- BaBi in P-62m: AK13 theoretical band gap 0.66 eV
- GaAl4AsSb4 in R3m, +3% biaxial strain in the (0001) plane, other dimensions held: PET-MAD-S 1.6 (machine-learned potential) energy relative to the unstrained cell 18.84 meV/atom, mean in-plane stress, positive in tension 3.368 GPa
- Ag5W in R32: DFT (PBEsol) lowest optical phonon at the zone centre (negative if imaginary) 65.08 cm⁻¹, resistivity from phonons at 300 K (in the basal plane) 100.3 μΩ cm, resistivity from phonons at 300 K (along c) 53.96 μΩ cm, electron-phonon coupling constant λ 0.512, electrons' mean free path at 300 K 2.610 nm
- Au4Ca3Li4Y in Cm: PET-MAD-S 1.6 (machine-learned potential) transverse speed of sound in a polycrystal 1.444 km/s, elastic Debye temperature 173.2 K
- Ta3VW2 in P4/mmm: SevenNet-l3i5 (machine-learned potential) shear modulus (Hill average) 50.20 GPa, Young's modulus (Hill average) 140.6 GPa, elastic constant C11 303.2 GPa, elastic constant C12 198.9 GPa, elastic constant C13 200.2 GPa, elastic constant C33 312.0 GPa
- Ag2Si2Sr in I4/mmm: r2SCAN meta-GGA density of states within about 0.2 eV of the Fermi level 0.286 states/eV per atom, Drude plasma energy (mean over directions) 5.369 eV, Drude plasma energy (in the basal plane) 5.024 eV, Drude plasma energy (along c) 5.998 eV, resistivity times mean free path, ρλ (mean over directions) 15.38 10⁻¹⁶ Ω m², resistivity times mean free path, ρλ (in the basal plane) 17.40 10⁻¹⁶ Ω m²
- CN3Ta3Ti in P4mm: PBEsol+DMFT largest lasting moment of a d shell in the paramagnet 0.105 μB, largest instantaneous moment of a d shell 1.452 μB, mass enhancement of the quasiparticles 1.057
- FeRhCoSi in F-43m, -2% uniaxial strain along [001]: MACE-MPA-0 (machine-learned potential) lowest optical phonon at the zone centre (negative if imaginary) 179.9 cm⁻¹
- Al5As2P3 in R3m: DFT-LDA volume 21.1 Å³ per atom
- dipalladium silicide in Immm: r2SCAN-L density of states within about 0.2 eV of the Fermi level 0.330 states/eV per atom, mean Fermi velocity 8.369 10⁵ m/s
- Hg4Ag3 in I4/mmm: DFT-LDA (remark: doubtful: it includes the strain energy of another functional's geometry) formation energy 0.00 eV per atom [expt.: Hg4Ag3 (phase not stated): formation enthalpy = -0.7 kcal/mol]
- BaB2SiS6 in P1: DFT (PBEsol) bulk modulus 51 GPa
- zincblende magnesium selenide, shear strain of +3.6% between the [001] and [110] directions: HSE06 hybrid DFT theoretical smallest direct gap 3.520 eV [expt.: unstrained MgSe (zinc blende, F-43m): band gap = 4.05 eV (300 K)]
- MgNY2 in P63/mmc: DFT (PBEsol) bulk modulus 64 GPa
- Ta5Ru in P4/mmm: DFT (PBEsol) density of states within about 0.2 eV of the Fermi level 0.711 states/eV per atom, Drude plasma energy (mean over directions) 6.191 eV, Drude plasma energy (in the basal plane) 6.909 eV, Drude plasma energy (along c) 4.416 eV, resistivity times mean free path, ρλ (mean over directions) 8.015 10⁻¹⁶ Ω m², resistivity times mean free path, ρλ (in the basal plane) 6.324 10⁻¹⁶ Ω m²
- Au4CuNi in P4/mmm: r2SCAN meta-GGA (remark: without LO-TO splitting) highest zone-center phonon frequency 211 cm⁻¹
- BeAg2SnS4 in I-4: DFT (PBEsol) bulk modulus 71 GPa
- BaS4Sn2Sr in P2/m: r2SCAN meta-GGA theoretical smallest direct gap 1.454 eV
- Hf3SSeTe4 in P3m1: LDA (VWN) density of states within about 0.2 eV of the Fermi level 0.224 states/eV per atom
- Zn2AsN3 in Cmc21: r2SCAN+D3(BJ) mean electron effective mass 0.20 electron masses
- MoS3SeV in P3m1: HSEsol theoretical band gap 0.00 eV
- AsCd4P2Rb in P4/mmm: DFT (PBEsol) theoretical band gap 0.24 eV
- CoNi2Pt2 in I4mm: EAM (force field) lowest optical phonon at the zone centre (negative if imaginary) 70.69 cm⁻¹
- CsLiTeBr6 in P312: DFT (PBEsol) mean electronic relative permittivity 3.628, long-wavelength refractive index (mean over directions) 1.905, birefringence (extraordinary less ordinary index) -0.218